Computed values

1. parallel bilayer of CdI2-type ZnCl2 sliding from AbC AbC to AbC BcA stacking, bottom-up stacking notation, uppercase anions: LDA (remark: not checked against measurements) lattice constant a (taken from the isolated layer and kept fixed) 3.465 Å, sliding energy barrier from AbC AbC stacking 8.57 meV per unit cell, energy barrier per unit area for interlayer sliding away from AbC AbC stacking 0.824 meV/Å², Eb for sliding from AbC BcA stacking 8.05 meV per unit cell, peak shear stress τ_max, sliding from the AbC AbC stacking 206 MPa
2. carbon (Fd-3m), vacancy–H complex (Vac(C)–H(i)), total magnetic moment 0 μB for q = +1 and 1 μB for q = 0: r2SCAN (remark: may be a broken-symmetry spin state; such energies were too low in their lab check) vertical optical emission energy, conduction band to defect, charge +1 before capture 4.02 eV, optical ionization energy (vertical) for electron detrapping from charge 0 4.26 eV, Eem for hole capture at q = 0 (vertical, if radiative) 0.10 eV, vertical optical transition energy for hole ionization at q = +1 0.34 eV
3. pristine Ni(111), Co atom (in C6H5CoO; bonded to 6 C, and to 2 Ni of the surface) of the adsorbed product of the step CoCp(CO)2 → Co(C5H5)(CO)* + CO*, 1.20 nm⁻² coverage: RPBE ΔSCF on r2SCAN+rVV10 geometries (remark: its lab check passed, but had no case like this; its calibration, in a metal, may not carry over; the product may have lower forms; about the mean of a spin-split line; less sure for a transition metal in a compound) BE(Co 2p3/2) relative to the Fermi edge with single-line experimental calibration 778.60 eV
4. N-vacancy center plus extra F in the near-interface region of the Si3N4/Si(001) structure, in the amorphous Si3N4, 2.1 Å away from interface 1: HSE06 (remark: one site in one model; includes a wider rearrangement of the stack; the defect moves or rebonds away from this site; not checked against measurements) EB for F relative to F_i 4.5 Å into a-Si3N4 (EF at Si CBM, EB > 0 bound) 4.04 eV
5. densified form of amorphous SiO2, reaction Si-O + HCl → Si-Cl + H-O of one molecule with one Si-O bond, encounter complex before reaction at one typical 1.62 Å bond, first shell of attacked Si: 4 O, of departing O: 2 Si, angle at O 137°: r2SCAN+rVV10 (remark: the glass is a bond-switching model) distance of the departing oxygen atom from the attacked silicon atom 1.62 Å, internuclear distance r between the attacked silicon and the chlorine of the attacking molecule 5.07 Å, distance d(Cl–H) between the molecule's Cl and the H being transferred 1.33 Å, distance between the leaving-group oxygen and the transferring hydrogen 4.51 Å
6. monoclinic ZrO2 of space group P21/c doped with Sc at a 3.12% cation-site fraction and H at a 1.56% anion-site fraction, fully relaxed, single Zr31ScO63H SQS: LDA (remark: not checked against measurements) calculated bandgap energy (counting any defect levels) 3.64 eV
7. bare GaAs(111)B-(2×2), reaction CBr4(g) → CBr3* + Br* (dissociative adsorption) at two atoms of one trimer (bare As and bare As), 1.66 nm² simulation cell: HSE06-D3(BJ)//r2SCAN+rVV10 (remark: not checked against measurements) pre-reaction adsorption energy, negative when bound -0.75 eV, reaction energy ΔE, separated reactants → product -1.29 eV
8. surface reaction WBr5* + Si* ⟶ WBr4* + SiBr* over Si-terminated tetragonal WSi2(112) with 14.5 nm⁻² of preadsorbed Si, periodic surface cell of 1.24 square nanometres: optB88-vdW//rev-vdW-DF2 (remark: the same calculation in rev-vdW-DF2 missed its lab check on clean surfaces' barriers; the surface itself rearranges; the search may have missed a lower arrangement of the layer; only an estimate, as no saddle converged) transition-state destabilisation relative to the clean surface, both energies referenced to the gas (positive = less stable) 0.68 eV